DFT-PBEsol run on antiperovskite CCo3Zn finished: density = 8.44 g/cm³, energy above competing phases = -36 meV/atom, states at Fermi level = 0.63 per eV per atom
DFT-r2SCAN run on NbRh3 (Pm-3m) finished: density = 11.54 g/cm³, cohesive energy = 6.26 eV/atom, states at Fermi level = 0.502 per eV per atom
DFT-r2SCAN run on In2MgO5Sr (Pnma) finished: density = 6.27 g/cm³, energy above competing phases = 166 meV/atom, cohesive energy = 4.74 eV/atom
r2SCAN+U run on CuBe4O5 (Imma) finished: density = 4.00 g/cm³, energy above competing phases = 40 meV/atom